Task: estimate the optB88-vdW//rev-vdW-DF2 result for the surface reaction SiF<sub>3</sub>_ads → SiF<sub>2</sub>_ads + F_ads on single-crystal Mo(111) (remark: the same calculation in rev-vdW-DF2 missed its lab check).
Answer: reaction barrier measured from the adsorbed reactant 0.52 eV

Q: What does optB88-vdW//rev-vdW-DF2 give for the elementary step *BF → *B + *F on Ru(0001) (remark: the same calculation in rev-vdW-DF2 missed its lab check)?
A: The reaction barrier measured from the adsorbed reactant is 1.99 eV.

Task: estimate the r2SCAN+rVV10//rev-vdW-DF2 result for the reaction CH3CH2I* → CH3CHI* + H* on Rh(111) (remark: the same calculation in rev-vdW-DF2 missed its lab check; only an estimate, as no saddle converged; the slab's lower magnetic state isn't used; further bonds break past the saddle; the top lies below the separated reactants or products).
Answer: reaction barrier measured from the adsorbed reactant 0.26 eV and E<sub>TS</sub> relative to the gas-phase reactant -1.30 eV